Mo3Si [Pm-3n], N migration by the interstitial mechanism; r2SCAN+rVV10 on rescaled r2SCAN geometries (remark: not checked against measurements); Em (3D diffusion, without ZPE) 0.75 eV; activation energy for three-dimensional migration including r2SCAN zero-point energy 0.72 eV
MoSi2 (molybdenum disilicide) [I4/mmm], Cl_{i} migration, on the way Cl takes a site of Si and pushes that atom out; RPBE on rescaled r2SCAN geometries (remark: not checked against measurements); Em (3D diffusion, without ZPE) 1.57 eV; activation energy for three-dimensional migration including r2SCAN zero-point energy 1.53 eV
WC (tungsten carbide) [P-6m2], P_{i} migration, at rest P takes a site of C and pushes that atom out; RPBE on rescaled r2SCAN geometries (remark: not checked against measurements; the small cell strains the interstitial, raising its energy; the small cell strains the saddle, raising its energy; one hop wasn't confirmed by a DFT saddle, so a barrier may be higher); Em (3D diffusion, without ZPE) 4.45 eV; activation energy for three-dimensional migration including r2SCAN zero-point energy 4.45 eV
Ni2Si (dinickel silicide) [Pnma], S_{i} migration; r2SCAN+rVV10 on rescaled r2SCAN geometries (remark: not checked against measurements; the small cell strains the interstitial, raising its energy; the small cell strains the saddle, raising its energy; an unconverged hop may be higher); Em (3D diffusion, without ZPE) 0.58 eV; activation energy for three-dimensional migration including r2SCAN zero-point energy 0.57 eV
V2N (divanadium nitride) [P-31m], C_{i} migration, on the way C takes a site of N and pushes that atom out; r2SCAN meta-GGA (remark: not checked against measurements; the lowest interstitial has a host atom off its site, which may take a high barrier to reach; in the undisturbed crystal it would dissolve less, bind to vacancies more strongly and perhaps move faster); Em (3D diffusion, without ZPE) 2.72 eV; activation barrier for 3D migration including zero-point vibrational energy 2.69 eV
TiC [Fm-3m], F migration by the interstitial mechanism, at rest F takes a site of C and pushes that atom out; PBEsol on rescaled r2SCAN geometries (remark: not checked against measurements; a lower path may have been missed); Em (3D diffusion, without ZPE) 4.34 eV; activation energy for three-dimensional migration including r2SCAN zero-point energy 4.34 eV
NbSi2 (niobium disilicide) [P6222], P_{i} migration, on the way P takes a site of Si and pushes that atom out; r2SCAN+rVV10 on rescaled r2SCAN geometries (remark: not checked against measurements); Em (3D diffusion, without ZPE) 0.97 eV; activation energy for three-dimensional migration including r2SCAN zero-point energy 0.95 eV
Ta4N5 [I4/m], O migration by the interstitial mechanism; PBEsol on rescaled r2SCAN geometries (remark: not checked against measurements); Em (3D diffusion, without ZPE) 2.69 eV; activation energy for three-dimensional migration including r2SCAN zero-point energy 2.67 eV
ZrC (zirconium carbide) [Fm-3m], B_{i} migration; PBEsol on rescaled r2SCAN geometries (remark: not checked against measurements); Em (3D diffusion, without ZPE) 0.64 eV; activation energy for three-dimensional migration including r2SCAN zero-point energy 0.65 eV
MoN (molybdenum mononitride) [Pnma], Br_{i} migration, at rest Br takes a site of N and pushes that atom out; RPBE on rescaled r2SCAN geometries (remark: not checked against measurements; the small cell strains the interstitial, raising its energy; the small cell strains the saddle, raising its energy; one hop wasn't confirmed by a DFT saddle, so a barrier may be higher; a lower path may have been missed); Em (3D diffusion, without ZPE) 4.62 eV; activation energy for three-dimensional migration including r2SCAN zero-point energy 4.61 eV
AlIr [Pm-3m], I_{i} migration; RPBE on rescaled r2SCAN geometries (remark: not checked against measurements; the real crystal is probably full of vacancies, unlike this ideal one; the small cell strains the interstitial, raising its energy; the small cell strains the saddle, raising its energy); Em (3D diffusion, without ZPE) 1.12 eV; activation energy for three-dimensional migration including r2SCAN zero-point energy 1.11 eV
TaSi2 (tantalum disilicide) [P6222], H_{i} migration; RPBE on rescaled r2SCAN geometries (remark: not checked against measurements); Em (3D diffusion, without ZPE) 0.51 eV; activation energy for three-dimensional migration including r2SCAN zero-point energy 0.47 eV
TiRu [Pm-3m], F_{i} migration; RPBE on rescaled r2SCAN geometries (remark: not checked against measurements); Em (3D diffusion, without ZPE) 0.45 eV; activation energy for three-dimensional migration including r2SCAN zero-point energy 0.45 eV
AlSc [Pm-3m], He_{i} migration; r2SCAN meta-GGA (remark: not checked against measurements); Em (3D diffusion, without ZPE) 0.40 eV; activation barrier for 3D migration including zero-point vibrational energy 0.38 eV
IrSi (iridium monosilicide) [Pnma], He_{i} migration, on the way He takes a site of Si and pushes that atom out; PBEsol on rescaled r2SCAN geometries (remark: not checked against measurements; one hop wasn't confirmed by a DFT saddle, so a barrier may be higher); Em (3D diffusion, without ZPE) 1.74 eV; activation energy for three-dimensional migration including r2SCAN zero-point energy 1.69 eV
TiAl (titanium aluminide) [P4/mmm], Ar_{i} migration; r2SCAN meta-GGA (remark: not checked against measurements; run without spin, though r2SCAN would give the crystal moments; reaching this path from the most stable site may cost more); Em (3D diffusion, without ZPE) 1.31 eV; activation barrier for 3D migration including zero-point vibrational energy 1.29 eV
NiSi2 (nickel disilicide) [Fm-3m], N_{i} migration; r2SCAN meta-GGA (remark: not checked against measurements); Em (3D diffusion, without ZPE) 0.39 eV; activation barrier for 3D migration including zero-point vibrational energy 0.35 eV
RhAl (rhodium aluminide) [Pm-3m], He_{i} migration; PBEsol on rescaled r2SCAN geometries (remark: not checked against measurements); Em (3D diffusion, without ZPE) 0.43 eV; activation energy for three-dimensional migration including r2SCAN zero-point energy 0.37 eV
NbC (niobium carbide) [Fm-3m], Cl_{i} migration, at rest Cl takes a site of C and pushes that atom out; RPBE on rescaled r2SCAN geometries (remark: not checked against measurements; the small cell strains the interstitial, raising its energy; the small cell strains the saddle, raising its energy; a lower path may have been missed; reaching this path from the most stable site may cost more); Em (3D diffusion, without ZPE) 3.96 eV; activation energy for three-dimensional migration including r2SCAN zero-point energy 3.96 eV